Within GGA-PBE, the point defect S_P in zinc-blende AlP (sublattice concentration 1/27) is found to have a ΔE_sub of 0.28 eV.
The point defect As_O (6-fold site) in hexagonal La2O3 in No. 164 (sublattice concentration 1/18) was studied in MACE-MPA-0 (machine-learned potential), where its ΔE_sub equals 4.96 eV.
The point defect P_Te (next to 6 Ge) in trigonal Ge2SbAlTe5 in No. 156 (sublattice concentration 1/20) was studied in LDA (remark: doubtful: it includes the strain energy of another functional's geometry), where its ΔE_sub equals 0.63 eV.
The point defect F_O (next to 4 Zn) in trigonal MgCdZn2O4 in No. 156 (sublattice concentration 1/16) was studied in SevenNet-0 (machine-learned potential), where its ΔE_sub equals -0.25 eV.
Within r²SCAN, the point defect Zn_Ni in tetragonal LaNiBN in No. 129 (sublattice concentration 1/8) (remark: doubtful: it includes the strain energy of another functional's geometry) is found to have a ΔE_sub of 1.11 eV.
Within PBE+D3(BJ), the point defect As_Se (site 6 of 6) in trigonal HfZrSnSe6 in No. 156 (sublattice concentration 1/24) is found to have a ΔE_sub of 1.96 eV.
Within r²SCAN+rVV10, the point defect Cl_O in orthorhombic Ba2OI2 in No. 72 (sublattice concentration 1/10) (remark: doubtful: it includes the strain energy of another functional's geometry) is found to have a ΔE_sub of 2.21 eV.
Within GGA-PBEsol, the point defect Hg_Ga in rhombohedral In3GaAlP5 in No. 160 (sublattice concentration 1/4) is found to have a ΔE_sub of 1.54 eV.